GGA-PBEsol predicts that ZrO2:Be (Pca2₁, 3.12% cation-site substitution, 1.56% of O sites vacant for charge balance) ((001) film, in-plane biaxial strain -2%, a single quasi-random Zr31BeO63 configuration) (remark: not checked against measurements) has a theoretical energy gap (counting any defect levels) of 3.63 eV.
scalar-relativistic ωB97M-V predicts that an isolated pair of neutral Cd and I atoms (lowest electronic state found, relative to the separate atoms) (remark: not checked against measurements) has an E_int at R = 0.8 Å of 724.0 eV, an E_int at R = 0.9 Å of 463.6 eV, an E_int at R = 1 Å of 294.4 eV, an E_int at R = 1.1 Å of 187.5 eV, an E_int at R = 1.2 Å of 120.7 eV and an E_int at R = 1.3 Å of 78.74 eV.
transition-state theory on optB88-vdW//r2SCAN+rVV10 predicts that the reaction [C6H6N]* + Ru(tmm)(CO)3 → [C6H6N]Ru(tmm)(CO)2* + CO (Ru(tmm)(CO)3 = tricarbonyl(trimethylenemethane)ruthenium) at a full inhibitor layer of aniline (bound by aniline → C6H6N* + ½ H2; 4.5 per nm²), less one molecule per cell, on clean TiN(100) (1.78 nm² supercell, gas pressure 10 Pa) (remark: not checked against measurements; an unconfirmed saddle; with estimated vibrations) has a log10 of the first-order rate constant for reaction of the adsorbed species, in s⁻¹, at 250 °C of -9.2.
LAK + Boltzmann transport with a constant relaxation time predicts that ScHCl (space group R-3m) (r2SCAN structure) (remark: the same calculation in r2SCAN missed its lab check on Hall coefficients for a constant mean free path; without dispersion, so weakly bound layers or chains may lie too far apart; a component's sign depends on the scattering that is assumed; so anisotropic that a polycrystal's value can lie far from the mean; numerically unsure, as it hardly conducts in one direction) has a low-field Hall coefficient R0 for H ∥ a at T = 295 K of -40.9 ×10⁻¹⁰ m³/C, a 295 K low-field ordinary Hall coefficient (B along c, electrons negative, holes positive) of 43.5 ×10⁻¹⁰ m³/C and a direction-averaged ordinary low-field Hall coefficient RH at 295 K (negative for electrons) of -12.8 ×10⁻¹⁰ m³/C.
r2SCAN ΔSCF gives an O atom (bonded to 3 W at 2.00 to 2.12 Å; 1.1 Å outside the electrode's outer plane) in a stack of W(110)/amorphous SiO2/W(110) with an excess of 1.8 O atoms nm⁻² (remark: atoms' shifts narrowly missed their lab check; one small model of the interface; the stack has a lower, rebuilt form; the shift's zero is unsure by a few tenths of an eV) an O 1s CLS vs. mean BE in a-SiO2 at 3–5.5 Å from the metal of -2.07 eV.
harmonic transition-state theory on optB88-vdW//rev-vdW-DF2 gives CH3NCH* → CH3N* + CH* on the Si-terminated TiSi(210) surface (b < c < a) (remark: the same calculation in rev-vdW-DF2 missed its lab check on barriers) a log10(kf/s⁻¹) at 200 °C of 4.9, a log10(kf/s⁻¹) at 300 °C of 6.4, a log10(kf/s⁻¹) at 400 °C of 7.5 and a log10 of the backward rate constant in site⁻¹ s⁻¹ at 300 °C and unit coverages of -2.2.
PBE0-D3(BJ) predicts that the gas-phase reaction MoF3 → MoF2 + F has a bond dissociation enthalpy at 298 K of 517.1 kJ mol⁻¹ and a reaction entropy ΔSr (298 K, 1 bar) of 138 J/(mol K).
HISS + one-dimensional multiphonon theory with HSE06 coupling predicts that a complex of a vacancy on the O sublattice and a Nb-on-Hf substitution in m-hafnium oxide (O site, CN = 4 (Hf), d_avg = 2.20 Å, M = 1 μB (q = 0), 2 μB (q = -1)) (remark: such values missed their lab check badly, and real capture can be far faster) has a direct multiphonon-emission cross section for conduction-band electron capture at 300 K, q = 0 of 4.5e-17 cm².
PBEsol at r2SCAN's lattice gives N on O's site next to interstitial H in HfSiO4 (space group I41/amd) (charge +2, C1 symmetry, local vibrational mode: the 2nd highest of 4, a bend or wag of H across its bond to N) a harmonic vibrational wavenumber of 1363 cm-1.
scalar-relativistic ωB97M-V gives an isolated pair of neutral Mg and In atoms (lowest electronic state found, classical scattering by the repulsive part of the potential, by centre-of-mass energy) (remark: not checked against measurements) a momentum-transport cross section for collisions at 100 eV of 3.73 Å², a momentum-transport cross section for collisions at 300 eV of 2.25 Å², a momentum-transport cross section for collisions at 1000 eV of 1.10 Å² and a momentum-transport cross section for collisions at 3000 eV of 0.524 Å².
r2SCAN on r2SCAN+rVV10 geometries gives one N2 molecule in phosphosilicate glass with one P to eight Si (modelled as Si32P4O74) (remark: not checked against measurements; the glass is a bond-switching model) an incorporation energy at the lowest-energy site (relative to the isolated gas species, negative if bound, median of 5 supercells) of -0.04 eV.
rev-vdW-DF2//r2SCAN+rVV10 predicts that butyl(dimethylamino)dimethylsilane adsorbed on bare Mo(110) slab (1.12 nm² surface unit cell) (remark: this method missed its lab check on desorption; crowded by its periodic images) has an energy of molecular adsorption, with negative values meaning bound of -1.40 eV.
RPBE on rescaled r2SCAN geometries predicts that a freestanding 0.64 nm (0001) film of hexagonal ruthenium (space group P6_3/mmc) (3 layers of atoms, upper face decorated with ordered hydrogen adatoms at an areal density of 7.9 nm⁻²) (remark: this method missed its lab check on elements' work functions) has a (Φ_top + Φ_bottom)/2 of 4.86 eV.
HSE06 (partly with r2SCAN force constants) + T-matrix and Boltzmann transport predicts that a P-on-Si substitution in β-silicon nitride (orientationally averaged, 1×10²⁰ cm⁻³ defects in the -1 charge state, P displaced on relaxation into an interstitial–vacancy-like pair, without phonon–carrier scattering) (remark: the same calculation in r2SCAN missed its lab check on dopants that give free carriers; this method makes the pure crystal's conductivity far too high) has a phonon thermal conductivity at 300 K with the defect's mass mismatch but unchanged force constants of 203 W/mK.
RPBE on rescaled r2SCAN geometries predicts that a freestanding [111]-oriented nanowire, 0.57 nm in diameter, of cubic iridium (space group Fm-3m) (12 atoms per period) (remark: not checked against measurements) has an E − E_bulk per atom at 0 K of 1.731 eV per atom and an effective surface energy γ_eff at 0 K (excess energy per nominal area) of 2.73 J/m2.
r2SCAN-D4/SMD//B3LYP-D4 gives Si–O bond cleavage in Si(OSiH3)(OH)2-OSiH3 (a cluster model of SiO2) by HF in aqueous solution (associative pathway, 4 additional explicit waters, etchant concentration 1 mol/L) (remark: this method missed its lab check; in ωB97M-V/SMD it lies below a neighboring minimum, so is no barrier from that side) a relative Gibbs energy of TS2 (hydrogen transfer, 25 °C, separated reactants as zero) of 37.1 kJ mol⁻¹ and a Gibbs energy ΔG of the Si–O bond-breaking transition state TS3 at 25 °C referenced to infinitely separated reactants of 43.3 kJ mol⁻¹.
transition-state theory on HSE06-D3(BJ)//r2SCAN+rVV10 gives the reaction GaCl(g) + H* → GaHCl* (insertion in a surface bond) at a surface Ga atom on H/GaN(0001) (75% H coverage of the top-layer atoms, lateral cell area 1.05 nm²) (remark: not checked against measurements) a log10 of the rate in s⁻¹ per unoccupied site for gas-phase reactant at 1 Torr crossing the barrier at 700 °C of 1.7, a log10 of the rate in s⁻¹ per unoccupied site for gas-phase reactant at 1 Torr crossing the barrier at 900 °C of 1.8, a log10 of the rate in s⁻¹ per unoccupied site for gas-phase reactant at 1 Torr crossing the barrier at 1100 °C of 1.9, a log10 k (s⁻¹) for barrier crossing from the adsorbed state, 700 °C of 2.7, a log10 k (s⁻¹) for barrier crossing from the adsorbed state, 900 °C of 4.5 and a log10 k (s⁻¹) for barrier crossing from the adsorbed state, 1100 °C of 5.8.
DD-PBE0 on r2SCAN geometries predicts that interstitial K in a-SiN:H with 20 at.% H (in charge state +1, EF = (E_VBM + E_CBM)/2, averaged over the most favourable site per cell) (remark: not checked against measurements; the glass is a bond-switching model; the guest binds to a flaw of the glass in some cells) has an incorporation energy relative to an isolated K atom of -2.00 eV.
r2SCAN ΔSCF predicts that a Ti atom (bonded to 7 O at 2.08 to 2.23 Å and 1 Zr at 2.62 Å; 3.1 Å from the defect's centre; 2.5 Å into the orthorhombic Hf0.5Zr0.5O2 from the electrode's outer plane that the polarization points towards) at Al on N's site (in the electrode's outer plane that the polarization points towards) in a stack of TiN(111)/orthorhombic Hf0.5Zr0.5O2/TiN(111) stack with 5.6 additional O atoms per nm² (remark: atoms' shifts narrowly missed their lab check; one small model of the interface; the oxide has a head-to-head domain wall; includes a wider rearrangement of the stack; atoms move off their sites) has a defect-induced shift in the Ti 2p binding energy of the same atom of -0.25 eV.
PBE0-D3(BJ) predicts that the gas-phase reaction InF3 → InF2 + F (remark: not checked against measurements) has a bond dissociation enthalpy at 298 K of 409.1 kJ mol⁻¹ and a reaction entropy ΔSr (298 K, 1 bar) of 141 J/(mol K).
r2SCAN+rVV10 gives an inhibitor layer of (dimethylamino)trimethylsilane (bound by SiMe3(NMe2) → SiC5H14N* + H*) on bare Si-Co-Si-terminated CoSi2(111) surface (grafting density 0.9 molecules/nm², 1.10 nm² simulation cell) a mean carbon-silicon bond length to the surface of 2.02 Å, a mean Q_Bader of a molecule's largest adsorbed fragment of -0.31 e and a Δμz of the cell relative to the uninhibited surface, with z along the outward normal and positive meaning positive end outward of 0.62 e Å.
ωB97X-D3(BJ) predicts that gaseous ReOF3 (name: trifluorooxorhenium) has a Re–O separation of 1.660 Å, a minimum Re–F distance between central atom and ligand of 1.863 Å, a longest Re–F distance from the central atom to a ligand of 1.873 Å, a θ_min(F–Re–F) of 88 °, a largest F–Re–F bond angle of 134 ° and a minimum F-Re-O angle of 110 °.
HSE06 ΔSCF on r2SCAN geometries predicts that an O atom (of a hydroxyl; neighbours Ga at 1.93 Å (which has 4 O), Zn at 2.05 Å (4 O), In at 2.24 Å (6 O); H at 0.980 Å; 0.98 Å from the defect) at interstitial H (charge +1; as a hydroxyl; nearest metals Ga at 2.4 Å, Zn at 2.6 Å, In at 2.7 Å, Ga at 2.8 Å and In at 2.9 Å) in amorphous 2:2:1 indium-gallium-zinc oxide (remark: a learned potential made the glass; without the cell's charged background, about 0.2 eV higher per unit of positive charge) has a ΔBE(O 1s) relative to the O mean in the defect-free film of 2.00 eV.
r²SCAN gives an In atom (neighbours O at 2.05, 2.14, 2.19 and 2.30 Å; nearest metal Zn at 3.01 Å; 2.12 Å from the defect) with the most spin in its sphere at an O vacancy (charge +1; the missing O was bonded to 4 In; nearest metals In at 2.1 Å, In at 2.2 Å, In at 2.5 Å, In at 2.6 Å and In at 3.6 Å) in amorphous 3:1:1 indium-gallium-zinc oxide (remark: a learned potential made the glass; the structure isn't a minimum in HSE06; this form is never the stable one in HSE06) a spin-up minus spin-down s-electron count in the atomic PAW sphere of 0.067 electrons, a spin-up minus spin-down p occupancy of the atom's PAW sphere of 0.065 electrons and a l = 2 spin population in the atom's PAW augmentation sphere of 0.010 electrons.
r2SCAN+rVV10 gives MoO2Cl2 adsorbed on a full inhibitor layer of methanesulfonic acid (bound by MeSO3H + OH* → CH3SO3* + H2O; 3.6 per nm²) on a-Al2O3 (7.2 OH/nm²) (1.11 nm² surface unit cell) (remark: one patch of a glass that a learned potential made; the slab has a lower form) a shortest distance from the molecule's O to the surface's H of 1.72 Å, a shortest Mo–O distance between the molecule and an inhibitor (Mo in the molecule, O in the inhibitor) of 2.29 Å, a precursor Mo height above the top non-hydrogen atom of the undisturbed layer of 0.0 Å and a q_Bader of the adsorbed molecule of -0.05 e.
r2SCAN+rVV10 gives a 6-atom Mn cluster on Cu(111) (unreacted with the surface) (remark: this method missed its lab check) an energy of the heaped or upright form less the flat-lying form of 0.77 eV.
ωB97M-V//PBE0-D3(BJ) predicts that the gas-phase reaction Mg(NEt2)2 + NH3 → Mg(NH2)(NEt2) + HNEt2 (remark: not checked against measurements; the saddle lies below the separated products; the reactants first form a complex; the barrier from the reactants' complex may be much higher) has a ΔH‡ (298 K), one step, relative to separated reactants of -45.7 kJ mol⁻¹, a single-step Gibbs energy of the transition state relative to separated reactants at 298 K and 1 bar of 3 kJ mol⁻¹, a single-step Gibbs energy of the transition state relative to separated reactants at 500 K and 1 bar of 35 kJ mol⁻¹ and a single-step Gibbs energy of the transition state relative to separated reactants at 700 K and 1 bar of 67 kJ mol⁻¹.
r2SCAN+rVV10 predicts that ZrO2:K (Pca2₁, 6.25% cation-site substitution, 4.69% of O sites vacant for charge balance) (zero stress, one Zr30K2O61 special quasirandom structure (SQS)) (remark: a more distorted form of the stress-free polar phase is lower) has an average clamped static dielectric constant of 24.3, a static dielectric constant for E ∥ a (long axis), clamped cell of 21.5, a clamped static relative permittivity along b of 24.8 and a clamped static relative permittivity along the polar axis c of 26.5.
r²SCAN gives Al on Zr's site next to N on O's site in HfZrO4 (space group Pc) (an ordered alloy, in its lowest form at each charge) (remark: not checked against measurements) a charge-state transition level (3+/+) referenced to the VBM of 1.19 eV, a linear pressure coefficient of ε(+3/+1) − E_VBM of -1 meV/GPa and a shift per unit pressure of the (+3/+1) trap depth measured from the conduction band edge, EC − ET of 14 meV/GPa.
B3LYP-D4/C-PCM with 12 explicit outer waters predicts that the [In(NH2OH)(H2O)5]³⁺ complex in water (octahedral, singlet, ligand bound by 1 O on N, protonated at amine N; ligand, in any protonation state: hydroxylamine) has a mean bond length from In to the ligand's O on N of 2.139 Å, an average indium–water bond length of 2.207 Å, a number of hydrogen bonds donated to outer-sphere water molecules of 12 and a number of HOH···solute hydrogen bonds from the outer waters of 2.
r2SCAN+rVV10 gives wurtzite AlN with La on 16.7% of the cation sites ((0001) film at +2% biaxial strain, one quasi-random Al40La8N48 cell, single domain) (remark: not checked against measurements) a piezoelectric tensor component e33 of 1.50 C/m², a piezoelectric tensor component e31 of -0.48 C/m², a piezoelectric tensor component e15 of -0.43 C/m² and an effective piezoelectric stress coefficient e31,f of a clamped film of -1.01 C/m².
B2GP-PLYP-D3(BJ)//ωB97X-D3(BJ) gives the MoH(CO)4 + CO dissociation channel of the isolated MoH(CO)5 molecule (remark: not checked against measurements) a bond dissociation energy (BDE) at 0 K of 1.53 eV.